Simulation summary

1. baddeleyite-type hafnia, interstitial nickel, charge +1, spin 1/2, about Ci symmetry, nucleus: Hf with 7 O at 2.08 to 2.24 Å and 1 Ni at 2.48 Å, 2.48 Å from the atom with the most spin, mean of 2 alike: DD-PBE0 on HSE06 geometries (remark: hardly checked against measurements for such a metal; the isotropic part lacks core polarization) isotropic hyperfine coupling constant of ¹⁷⁷Hf -8.59 MHz, ¹⁷⁷Hf anisotropic hyperfine parameter b (A∥ = a + 2b) -0.66 MHz